4H-SiC with SiO$_{2}$ films on its polar faces (model 4), C atom (bonded to 1 C at 1.65 Å and 3 Si at 1.91 to 1.94 Å; 1.3 Å from the defect's centre; 1.3 Å into the 4H-SiC from the interface at the Si face (0001) of 4H-SiC) at a regular C-C bond with added O (charge 0; 0.5 Å into the 4H-SiC from the interface at the Si face (0001) of 4H-SiC) in a stack
functional: HSE06 ΔSCF
remark: atoms' shifts narrowly missed their lab check; one small model of the interface; a bond of the stack has broken; the named bond stays whole, and another breaks
C 1s XPS chemical shift from the mean binding energy in the defect-free 4H-SiC interior: 0.70 eV

Nb at the coincidence interface of Cu(111) with Si-terminated 3C-SiC(111), most stable site, one solute atom per 0.72 nm², matched at 13:9 surface cells, rotated by 13.9°, SiC strained by -1.4% and -1.4%
functional: DFT-r2SCAN
remark: an idealized interface, with no sites tried inside the SiC
solute-to-nearest-C distance for the Nb solute: 2.53 Å
solute-to-nearest-Cu distance for the Nb solute: 2.57 Å
solute-to-nearest-Si distance for the Nb solute: 2.66 Å
Bader charge of the Nb solute: 1.10 e
V$_{Vor}$(Nb solute): 13.0 Å3

W in No. 229, ordered Pd-for-W substitution (1 per 16 W sites), neutral W$_{15}$Pd supercell, space group Pm-3m
functional: DFT-r2SCAN
lattice constant a$_{avg}$ expressed for the parent unit cell: 3.165 Å

molybdenum vacancy near the interface of amorphous HfO$_{2}$ on monolayer MoS$_{2}$, depth 3.1 Å in the MoS$_{2}$ monolayer from interface 2, 6 S neighbours
functional: TASK
remark: one site in one model; shallow levels aren't counted; the carrier is trapped on other atoms nearby; a broken-symmetry spin state
equilibrium charge state at E$_{F}$ = E$_{VBM}$ of monolayer MoS$_{2}$: 4 e
most stable charge state for E$_{F}$ at the CBM of single-layer MoS$_{2}$: -2 e

Si$_{0.5}$Ge$_{0.5}$(100)(2×1) with two Cl per dimer (one on each atom), etch step (*Si)2SiCl2 + HCl(g) → (*Si)SiCl3 + *SiH (HCl breaking the Si-Si back bond; once the site has reacted with 1 Cl2), attack on the 2.33 Å bond of Si, initial distances to Cl, Cl, Si and Si of 2.04, 2.06, 2.33 and 2.33 Å respectively, 1.22 nm² slab cell
functional: HSE06-D3(BJ)//r2SCAN+rVV10
remark: includes the strain of a crowded layer; its k-points omit Γ, so the gap may be too wide; one random arrangement of the alloy
calculated gap between the highest occupied and lowest unoccupied levels of the thin slab before reaction, including surface states: 1.84 eV
E$_{HOMO}$ − E$_{vac}$ of the slab before reaction: -6.57 eV
lowest unoccupied orbital energy of the initial slab on the absolute vacuum scale: -4.73 eV
calculated E$_{gap}$ (thin slab, incl. surface states, TS): 1.44 eV
calculated bandgap of the thin slab with surface states in the adsorbed-product configuration: 2.05 eV

slab model of the orthorhombic Pbcn ZrO$_{2}$ (011) surface (free-standing, 8 cation layers), pristine surface, indexed using lattice parameters 5.0, 5.6 and 5.2 Å
functional: PBEsol on r2SCAN+rVV10 geometries
remark: not checked against measurements; the Pbcn crystal isn't quite a minimum; it may have no barrier to the lower form; only metastable
surface energy γ (mean of both faces): 1.52 J m⁻²

B on Ru's site in amorphous Ru37Ta37N26, mean over sites
functional: RPBE on r2SCAN geometries
remark: not checked against measurements; a learned potential made the glass; some hops don't start from their lowest state; only 2 sites gave a value; sites were chosen for an easy hop of the host's atom
vacancy exchange barrier with a neighboring Ru vacancy: 0.93 eV

zinc-blende CdS in F-43m, Au on Cd's site
functional: DD-RSH-CAM
minimum Au–S interatomic distance in charge state +2: 2.32 Å
Au displacement from the ideal lattice site, charge state +2: 1.17 Å
minimum Au–S interatomic distance in charge state 0: 2.36 Å
Au displacement from the ideal lattice site, charge state 0: 0.61 Å
minimum Au–S interatomic distance in charge state -1: 2.33 Å
Au displacement from the ideal lattice site, charge state -1: 0.98 Å

MgO in Fm-3m, B on Mg's site next to B on Mg's site, charge +2, Ci symmetry, local vibrational mode: the 3rd highest of 8, shared by the defect's B and B
functional: DFT-r2SCAN
remark: its lab check passed, but had no case like this
harmonic frequency: 1117 1/cm
harmonic frequency with both ¹¹B atoms of the defect replaced by ¹⁰B: 1157 1/cm

intergranular diffusion of Cu along the Σ5 (310)[001] symmetrical tilt boundary in fcc Ir
functional: DFT-r2SCAN
remark: this method missed its lab check
energy difference between substitutional Cu and the most stable state of Cu there: 0.00 eV
relative stability of the Cu_Ir–V_Ir pair (energy above the most stable Cu state there): 1.29 eV
E(Cu interstitial or interstitialcy) − E(most stable Cu state there): 0.52 eV

amorphous Ga-Zn oxide (Ga:Zn = 1:1), O atom (bonded to 1 Ga and 3 Zn; 2.95 Å from the defect) at an O vacancy holding one H (charge +1; as H on metal; the missing O was bonded to 2 Ga and 1 Zn; nearest metals Ga at 1.5 Å, Ga at 2.1 Å, Zn at 2.3 Å, Ga at 3.3 Å and Ga at 3.4 Å)
functional: LAK on r2SCAN geometries
remark: such values missed their lab check; a learned potential made the glass
¹⁷O quadrupole coupling constant (C_Q): 1.46 MHz

ferrite (Fe), point defect Hf$_{Fe}$
functional: DFT-PBEsol
remark: the same calculation in RPBE missed its lab check
one third of the trace of the isotropic elastic dipole tensor, Tr(P)/3 (positive if the defect expands the lattice): 12.8 eV

the gas-phase protolysis SiF3CH3 + HF → SiF4 + CH4
functional: ωB97M-V//ωB97X-D3(BJ)
enthalpy of reaction at 298 K: -125.2 kJ mol⁻¹
Gibbs free energy change for the reaction at 100 °C and 1 bar: -118.3 kJ mol⁻¹
Gibbs free energy change for the reaction at 200 °C and 1 bar: -116.2 kJ mol⁻¹
Gibbs free energy change for the reaction at 300 °C and 1 bar: -113.8 kJ mol⁻¹
Gibbs free energy change for the reaction at 400 °C and 1 bar: -111.3 kJ mol⁻¹

Ga-Zn-O in the amorphous phase (Ga:Zn at. ratio 1:5), Zn atom (bonded to 4 O; 3.90 Å from the defect) at an O vacancy (charge +2; the missing O was bonded to 1 Ga and 3 Zn; nearest metals Zn at 2.3 Å, Zn at 2.4 Å, Zn at 2.5 Å, Ga at 3.1 Å and Zn at 3.4 Å)
functional: HSE06 on r2SCAN geometries
remark: such values missed their lab check; a learned potential made the glass; includes a lasting rearrangement of the glass
⁶⁷Zn NQCC (C_Q): 17.3 MHz

ZB AsGa, Te$_{As}$–V$_{Ga}$, charge -1, spin 1/2, about Cs symmetry, nucleus: Ga with 4 As at 2.45 to 2.47 Å, 2.45 Å from the atom with the most spin
functional: PBEsol on HSE06 geometries
remark: sensitive to the k-mesh; the isotropic part lacks core polarization
isotropic hf interaction constant a of ⁶⁹Ga: -18.6 MHz
anisotropic part (A∥ − a$_{iso}$)/2 of the ⁶⁹Ga hyperfine interaction: 2.00 MHz

amorphous In-Ga oxide (In:Ga = 1:2), In atom (bonded to 6 O; 2.46 Å from the defect) (the lower in coupling of 2 such) at interstitial H (charge +1; as a hydroxyl; nearest metals In at 2.5 Å, In at 2.5 Å, In at 2.7 Å, Ga at 2.7 Å and Ga at 2.7 Å)
functional: DFT-r2SCAN
remark: such values missed their lab check, which had only other elements; a learned potential made the glass; the sign means little, as η is near 1
¹¹⁵In NMR quadrupolar coupling parameter C_Q: -196 MHz
η (EFG): 0.93

reaction HfF$_{4}$(g) + Si$_{2}$Cl$_{6}$(g) → Hf(SiCl$_{3}$)F$_{3}$(g) + SiCl$_{3}$F(g)
functional: PW6B95-D3(BJ)//ωB97X-D3(BJ)
remark: not checked against measurements; an atom bridges the metal and another atom in the product
enthalpy of reaction at 298 K: 69.8 kJ mol⁻¹

silylated SiO$_{2}$ (α-cristobalite, (101) face) with 2.4 –OSi(CH₃)₃ and 2.4 residual OH per nm², surface O atom (bonded to H and Si, and to Mo of the adsorbate; 3.4 Å below the adsorbate-free surface's top heavy atom) beside intact adsorbed MoCl5, coverage 0.61 × 10¹⁴ cm⁻²
functional: r2SCAN+rVV10
remark: one of several forms of this termination
bond distance R(O–H): 0.97 Å
bond distance R(O–Si): 1.68 Å
surface–adsorbate O–Mo bond length: 2.30 Å

α-quartz GeO$_{2}$ in No. 152, point defect Br$_{O}$
functional: G₀W₀@r2SCAN + r2SCAN relaxation energies
remark: an unsure finite-size correction; the carriers may be the host's own; a charge may not be stable; the host's gap may be too narrow; not converged with the cell's size; not checked against measurements
trap level E$_{t}$ − E$_{v}$ (+/3+): 1.09 eV

amorphous 3:1:1 indium-gallium-zinc oxide, O atom (bonded to 3 In; 3.97 Å from the defect) at interstitial H (charge -1; as H on metal; nearest metals Zn at 1.6 Å, In at 2.3 Å, In at 2.6 Å, Zn at 3.7 Å and Ga at 3.7 Å)
functional: HSE06 on r2SCAN geometries
remark: such values missed their lab check; a learned potential made the glass; usually not the lowest form at this charge; includes a lasting rearrangement of the glass
¹⁷O quadrupole coupling constant (C_Q): 3.44 MHz

the aqueous cleavage of the Si-As bond of SiH2(OH)-AsH2 (a cluster model of arsenic-doped silicon) by water (helped by H3PO4), 3 further explicit waters, etchant at 1 mol/L, direct path with no adduct
functional: ωB97M-V/SMD//B3LYP-D4
remark: this method missed its lab check
Gibbs free energy of activation ΔG‡ at 25 °C for the greatest climb from the reactants or any previously reached minimum: 83.4 kJ mol⁻¹
base-10 logarithm of the per-bond Eyring rate in s⁻¹ at 25 °C and an etchant concentration of 1 mol L⁻¹: -1.8
log k$_{2}$ (Eyring, per bond, k$_{2}$ in M⁻¹ s⁻¹, 25 °C, infinite dilution): -1.8

isolated Zn atom adsorbed at the B-type ledge of Ag(111) (triangular microfacet geometry)
functional: r2SCAN+rVV10
remark: this method missed its lab check on barriers
terrace hopping barrier, upper terrace: 0.068 eV
hop barrier for an adatom attached at the step's foot, moving along the step: 0.246 eV
Ehrlich–Schwoebel barrier for hopping (step-descent saddle energy minus terrace saddle energy): 0.139 eV
E$_{a}$ for step descent by exchange (initial state at the upper step edge): 0.095 eV
Ehrlich-Schwoebel (ES) barrier, exchange mechanism, as descent saddle minus terrace saddle: 0.043 eV

w-AlN, point defect Mo$_{Al}$, spin magnetic moments of 4 and 5 μB in charge states -1 and -2, respectively
functional: DD-r2SCAN
configuration coordinate displacement ΔQ for the -1/-2 transition: 3.41 amu^½ Å
largest atom displacement on changing charge state, -1/-2: 0.31 Å

diamond cubic Si, point defect Br$_{Si}$, charge state +2, 1 unpaired electron, free-carrier scattering neglected, defect concentration 1 × 10²⁰ cm⁻³
functional: HSE06 (partly with r2SCAN force constants) + T-matrix and Boltzmann transport
remark: the same calculation in r2SCAN missed its lab check on dopants that give free carriers; leaves out scattering by the defect's spin or reorientation; from a small supercell, whose images affect the defect strongly; rough, as an atom is too loosely held to be harmonic
relative reduction in κ$_{ph}$ (300 K): 66 %
increase in thermal resistivity at 300 K: 11 m K/kW